First-principles data

r2SCAN+rVV10 gives the etch step H(g) → H (on its neighbour Si), with the surface's Si-Si parted (the first reaction of H• near the Si-Si back bond of (*Si)2(*SiCl)SiCl) on Si(100)(2×1)-Cl, one Cl atop each dimer atom (surface unit cell of 1.18 nm²) (remark: the saddle may be that of another motion) a Si-H separation at the saddle point (bond formed in the reaction) of 4.19 angstrom and a lower bound for the TS imaginary mode (magnitude) of 170 cm-1.